{"compound": "Ga4OSe4", "space_group": "P-3m1", "system": "gap: HSE06, wavelength: 230, period: 100, width: 30, height: 150", "method": "Meep, on r2SCAN with the gap of HSE06", "wire-grid PER at 230 nm [dB]": 40.5, "pass-axis transmittance of the wire grid at 230 nm [%]": 31}